Calculated properties

formula, space group, case, theory, remark, surface energy [J/m2]
hexagonal Hf6NiSn2, P-62m, "(11-21) face, nonmagnetic calculation", r²SCAN, -, 1.82
monoclinic KYGeS4, P21, (0 1 1) face, r²SCAN, -, 0.29
monoclinic MgP4 (magnesium tetraphosphide), P21/c, (1 1 1) face, r²SCAN, may be polar, 0.82
cubic Ca3Ga3Sn2O12, Ia-3d, (1 0 0) face, r²SCAN, -, 1.27